{"compound": "the Σ5 (110)/(7-10)[001] asymmetric tilt grain boundary in fcc Cu", "method": "r2SCAN", "remark": "not checked against measurements; the cut leaves faces that lie above the crystal's plain ones", "W_sep [J m-2]": 2.83}
{"compound": "an isolated pair of neutral Mg and As atoms", "system": "lowest electronic state found, relative to the separate atoms", "method": "scalar-relativistic CCSD(T)", "remark": "not checked against measurements", "interaction energy at a separation of 0.25 Å [eV]": 4784.6, "interaction energy at a separation of 0.3 Å [eV]": 3133.5, "interaction energy at a separation of 0.35 Å [eV]": 2123.9, "interaction energy at a separation of 0.4 Å [eV]": 1485.7, "interaction energy at a separation of 0.45 Å [eV]": 1073.6, "interaction energy at a separation of 0.5 Å [eV]": 800.2}
{"compound": "the gas-phase reaction Ge(NEtMe)4 → Ge(NEtMe)3 + NEtMe", "method": "ωB97M(2)//PBE0-D3(BJ)", "remark": "not checked against measurements", "ΔH_diss(298 K) of the bond [kJ/mol]": 317.9}
{"compound": "GaMe3 adsorbed on 4H-SiC(0001), with one H on each top Si atom", "system": "molecular adsorption, coverage 1.02 nm⁻²", "method": "HSE06-D3//r2SCAN+rVV10", "remark": "not checked against measurements", "ΔE_ads (negative means binding) [eV]": -0.50}
{"compound": "amorphous 2:1:1 indium-gallium-zinc oxide", "system": "Zn atom (bonded to 4 O; 2.72 Å from the defect) at an O vacancy (charge +2; the missing O was bonded to 3 In; nearest metals In at 2.2 Å, In at 2.5 Å, Ga at 2.7 Å, Zn at 2.7 Å and Zn at 2.8 Å)", "method": "r2SCAN", "remark": "such values missed their lab check; a learned potential made the glass; includes a lasting rearrangement of the glass", "C_Q (e²qQ/h) of ⁶⁷Zn [MHz]": 27.6, "η (EFG)": 0.34}
{"compound": "gas-phase negative ion formation via e⁻ + TiBr3 → TiBr2⁻ + Br", "method": "PBE0-D3(BJ)//ωB97X-D3(BJ)", "remark": "not checked against measurements; a ground state's spin is unsure", "minimum energy thermochemically required for the reaction at 0 K [eV]": 2.27}
{"compound": "beta-Ga2O3", "space_group": "C2/m", "system": "Pt on Ga's site, octahedral Ga site, charge +1, no free-carrier scattering, 1e20 defects/cm³", "method": "HSE06 (partly with r2SCAN force constants) + T-matrix and Boltzmann transport", "remark": "the same calculation in r2SCAN missed its lab check on dopants that give free carriers", "mean inverse phonon lifetime at 1.5 THz from the defect mass difference alone [ns⁻¹]": 2.2, "mean inverse phonon lifetime at 2 THz from the defect mass difference alone [ns⁻¹]": 13, "mean inverse phonon lifetime at 3 THz from the defect mass difference alone [ns⁻¹]": 99, "mean inverse phonon lifetime at 4 THz from the defect mass difference alone [ns⁻¹]": 55, "mean inverse phonon lifetime at 6 THz from the defect mass difference alone [ns⁻¹]": 28}
{"compound": "β-Si3N4(0001) with 6.0 NH2 and 6.0 NH per nm²", "system": "N atom (in CH5InN; bonded to 2 H and In; accepting 2 H bonds from N) of the adsorbed product of the step N-InMe2* + NH3 → N-InMe(NH2)* + CH4 (earlier: InMe3 binds at N-H and loses Me as CH4), coverage 0.67 per nm²", "method": "r2SCAN ΔSCF on r2SCAN+rVV10 geometries", "remark": "its lab check passed, but had no case like this; the product may have lower forms", "N 1s binding energy (referenced to the vacuum level of the adsorbate-free surface, calibrated to one measured line) [eV]": 401.63, "N 1s relative binding energy (substrate line set to zero) [eV]": 1.21, "initial-state part of BE(N 1s) − BE(substrate N 1s) [eV]": 0.55, "ΔBE_final(N 1s) vs. substrate peak [eV]": 0.66}